| compound | system | functional | remark | isotropic ⁵³Cr hyperfine coupling constant [MHz] | anisotropic hyperfine constant b of ⁵³Cr (A∥ = a + 2b) [MHz] |
|---|---|---|---|---|---|
| 3C-carborundum | substitutional chromium on the silicon site, 3C polytype, charge +1, spin 1/2, about D2d symmetry, nucleus: Cr with 4 C at 1.89 to 1.90 Å, part of the defect and with the most spin | DFT-HSE06 | transition-metal guests' couplings missed their lab check; the orbital term is left out, and may be large | 16.3 | 23.5 |